DFT results

According to vdW-DF-cx, CsPdO6Br in P312 (biaxial ε∥ = +1.5%, (11-20) plane) has a computed direct band gap of 1.110 eV. According to HSE06, Li2HgGeS2Se2 in Fmm2 has a computed direct band gap of 2.147 eV, a G_VRH of 17.99 GPa, a VRH-averaged elastic modulus E of 46.79 GPa, a polycrystalline Poisson's ratio ν (Hill average) of 0.300, a longitudinal sound velocity vl (polycrystalline) of 3.699 km/s and an aggregate shear-wave velocity VS of 1.976 km/s.